With DFT-PBEsol, we obtain for HfZr5C6 (C2/m) (biaxial ε∥ = +2.25%, (100) plane) a mean atomic volume of 13 A^3/atom.